According to PET-MAD-S 1.6 (machine-learned potential), tetragonal sodium metaborate (space group I-42d) has a bulk modulus K of 158 GPa.

At the DFT-PBEsol level, tetragonal KLiMgS2 (space group I-4m2) shows a lowest ω_opt(Γ) (< 0 if imaginary) of 62.29 1/cm, a mean clamped-ion dielectric constant of 3.821, a lattice thermal conductivity at 300 K, averaged over x, y and z of 1.941 W/mK, a lattice contribution to the thermal conductivity normal to the c axis at 300 K of 2.488 W/mK, a c-axis lattice thermal conductivity at 300 K of 0.847 W/mK and an average κL at 300 K (isotopically pure) of 1.993 W/mK.

According to DFT-HSE06, orthorhombic Ga5AlP4Sb2 (space group Pmm2) (+0.75% biaxial strain in the (001) plane) has a cell volume per atom of 23.2 Å3/atom.

At the r2SCAN+rVV10 level, rhombohedral MnMo3S8 (space group R-3m) shows an E_f of -0.75 eV/atom.

At the DFT-r2SCAN level, rhombohedral ordered Sn0.2Ge0.8 (space group R3m) (-1.6% uniaxial strain along [0001]) shows an average lateral strain of 0.290 %.

According to DFT-r2SCAN, monoclinic KNaC2N2 (space group C2/c) has an E_f of -0.38 eV/atom.

According to PET-OMAD-S (machine-learned potential), L12 TaRh3 (space group Pm-3m) (-3.6% uniaxial strain along [110], other dimensions held) has a lowest ω_opt(Γ) (< 0 if imaginary) of 138.4 1/cm.

At the DFT-PBEsol level, pilsenite (Bi4Te3) shows a stiffness matrix element C44 of 35.06 GPa, a ν (Hill average) of 0.265, a polycrystalline P-wave velocity of 2.884 km/s, a transverse acoustic velocity vT in polycrystalline form of 1.632 km/s and a ΘD (elastic) of 167.2 K.

At the rVV10 level, rhombohedral vanadium(IV) selenide (space group R-3m) (on the lattice of TaSe2) shows a ⟨dNN⟩ of 2.549 Å and an average of the 6 shortest interatomic distances from the V site of 2.549 Å.

At the DFT (LDA) level, Cs2NaInBr3Cl3 (space group Fmm2) (remark: doubtful) shows a mh* (harmonic average over directions) of 1.149 m_0.

At the DFT-r2SCAN level, rhombohedral TlScF6 (space group R-3) (+1.2% uniaxial strain along [0001]) shows a lattice parameter a of 5.322 Å, a cell parameter along the c axis of 14.89 Å, a ρ_calc of 4.955 g cm⁻³, a ⟨dNN⟩ of 2.038 Å, a minimum first-shell distance around F of 2.019 Å and a distance from fluorine to the furthest atom in its first coordination sphere of 2.166 Å.

At the DFT-r2SCAN level, tetragonal BaAu2GaGe (space group I-4m2) (-2.25% biaxial strain in the (110) plane, other dimensions held) shows a ⟨dNN⟩ of 2.778 Å, a minimum first-shell distance around Ge of 2.599 Å and a distance from germanium to the furthest atom in its first coordination sphere of 2.599 Å.

At the DFT-HSE06 level, monoclinic Ba2Nb2O7 (space group C2/m) (at 8 GPa) shows a lowest ω_opt(Γ) (< 0 if imaginary) of -85.98 1/cm.

According to r2SCAN+rVV10, orthorhombic yttrium monoaluminate (at 9 GPa) has a calculated band gap Eg of 6.29 eV.

At the DFT-PBEsol level, tetragonal BaInN (space group P4/nmm) shows a bulk modulus K of 54 GPa.

According to rVV10, monoclinic In3GaSe3S (space group Cm) (at 4 GPa) has a calculated band gap Eg of 0.35 eV.

According to TASK, cubic NbIrPb (space group F-43m) has a calculated min. direct gap of 1.685 eV.

At the SevenNet-l3i5 (machine-learned potential) level, orthorhombic Ca2CdO3 (space group Immm) (remark: without LO-TO splitting) shows a maximum zone-center phonon frequency (no LO-TO splitting) of 667 1/cm.

At the DFT-PBEsol level, trigonal WTi2SiC4 (space group P3m1) (remark: without LO-TO splitting) shows a maximum zone-center phonon frequency (no LO-TO splitting) of 788 1/cm.

According to rVV10, Sn3TeS2Se3 (space group P3m1) (on the lattice of Pt3TeS2Se3) has a calculated band gap Eg of 0.00 eV.

At the PET-OMat-S+D3(BJ) (machine-learned potential) level, InGa5N5As (space group P3m1) shows a bulk modulus K of 130 GPa.

At the DFT-HSE06 level, Mg2LaHg2 (space group Fmmm) shows a cell volume per atom of 25.6 Å3/atom.

At the MACE-MPA-0 (machine-learned potential) level, trigonal AlPbO3 (space group P-31m) shows an E_f of -2.01 eV/atom.

At the DFT-PBEsol level, rhombohedral Ba4MgSe5 (space group R-3m) shows an E_f of -1.85 eV/atom.